| crystal | system | theory | remark | C_Q(¹⁷O) [MHz] | ηQ |
|---|---|---|---|---|---|
| low-density a-InGaZnO₄ model with ρ = 5.24 g·cm⁻³ | O atom (bonded to 2 In, 1 Ga and 1 Zn; 3.45 Å from the defect) at interstitial H (charge -1; as H on metal; nearest metals Zn at 1.7 Å, Zn at 1.8 Å, In at 3.1 Å, In at 3.4 Å and Zn at 3.7 Å) | r2SCAN meta-GGA | such values missed their lab check; a learned potential made the glass; the structure isn't a minimum in HSE06; usually not the lowest form at this charge; includes a lasting rearrangement of the glass | -2.83 | 0.35 |